DFT results

With HSE06, we obtain for a hydrogen interstitial (Hᵢ) in ZnTe (charge state -1) a distance from H to Zn (the nearest Zn) of 1.73 Å, a distance from H to Zn (the 2nd nearest Zn) of 1.74 Å, a distance from H to Zn (the 3rd to 4th nearest Zn) of 2.82 Å, a distance from H to Te (the 2 nearest Te) of 3.14 Å, a distance from H to Te (the 3rd to 4th nearest Te) of 3.16 Å and a distance from H to Te (the 5th nearest Te) of 3.16 Å.